formula; space group; method; result
KMnCrCl₆; P3̄1c; r2SCAN+U+rVV10; J_s 0.40 T
SrAuGa₂Al; Imm2; r²SCAN; cell volume per atom 21.0 Å3/atom